Calculated properties

| formula | case | theory | remark | result |
|---|---|---|---|---|
| entrance-channel complex of the gas-phase ZrHF3 + AlH3 → ZrH2F2 + AlH2F exchange reaction | singlet state | ωB97X-D3(BJ) | - | r(Zr–F) of the scissile bond 1.90 Å; Mayer bond order for the zirconium–fluorine bond that undergoes cleavage in the reaction 0.94; r(Al–H) of the scissile bond 1.66 Å; Mayer bond order for the aluminum–hydrogen bond that undergoes cleavage in the reaction 0.65; Zr-H bond distance (bond that forms during the reaction) 2.16 Å; Mayer bond order for the zirconium–hydrogen bond established in the course of the reaction 0.29 |
| bare InSb(110) surface | neutral S atom on Sb's site, A = 1.80 nm² per surface cell | HSE06-D3(BJ)//r2SCAN+rVV10 | r2SCAN+rVV10 missed its lab check; its electronic state is in doubt | ΔE_seg from layer 6 to the surface layer, negative when the atom prefers the surface layer -0.78 eV; segregation energy from the sixth atomic layer to the second atomic layer, negative if favourable -0.28 eV; segregation energy from the sixth atomic layer to the third atomic layer, negative if favourable 0.00 eV; E(layer 4) − E(layer 6) -0.05 eV |
| (31-40)-oriented 180° domain wall in CuBr with the wurtzite structure | IDB* model, kink interval 3½ cells, step mechanism: kink motion | r2SCAN | not checked against measurements; the functionals may have ended in unlike forms of the wall | domain wall formation energy (DWE) 9.4 mJ/m² |
| AlHCp adsorbed on Al-terminated NiAl(100) | - | r2SCAN+rVV10//rev-vdW-DF2 | the same calculation in rev-vdW-DF2 missed its lab check; an adsorbate's ring lies on the surface, and has nearly left its metal | E_form (ref. Al(s), CH4(g), H2(g)) 4.26 eV |
| fourth transition state in the aqueous cleavage of the Si-N bond of Si(NHSiH3)2(NH2)-NHSiH3 (a cluster model of silicon nitride) by F⁻ with NH4⁺ | 3 further explicit waters, etchant at 1 mol/L, its parts already together, associative path; at this point: Si-N breaks | ωB97M-V/SMD//B3LYP-D4 | - | WBI(Si–N_leaving) 0.16; q_IAO(central Si) 1.81 e; intrinsic atomic orbital (IAO) charge of the departing nitrogen -1.00 e |
| 4H-SiC | Si-site Ta (TaSi), 4H polytype, charge 0, spin 1/2, on the quasi-cubic site of Si, about C1 symmetry, nucleus: Si with 4 C at 1.85 to 1.89 Å, 3.18 Å from the atom with the most spin, mean of 2 alike | PBEsol on HSE06 geometries | not fully relaxed; the isotropic part lacks core polarization | isotropic hyperfine constant a(²⁹Si) -35.3 MHz; A_dip(²⁹Si) (A∥ = A_iso + 2A_dip) -1.43 MHz |
| amorphous indium zinc oxide with an atomic In:Zn ratio of 1:5 | O atom (bonded to 4 Zn at 1.96 to 2.03 Å), no defects, quench #5 | LAK on r2SCAN geometries | such values missed their lab check; a learned potential made the glass | ¹⁷O NMR quadrupolar coupling parameter C_Q 2.32 MHz |
| amorphous In2O3 | O atom (bonded to 3 In; 2.94 Å from the defect) at interstitial H (charge -1; as H on metal; nearest metals In at 1.9 Å, In at 2.7 Å, In at 2.9 Å, In at 3.1 Å and In at 3.2 Å) | LAK on r2SCAN geometries | such values missed their lab check; a learned potential made the glass; usually not the lowest form at this charge | ¹⁷O NMR quadrupolar coupling parameter C_Q 4.02 MHz |